First-principles data

r²SCAN+rVV10 gives Na5InS4 (P21212, No. 18) a magnetic moment of 0.00 μB per atom.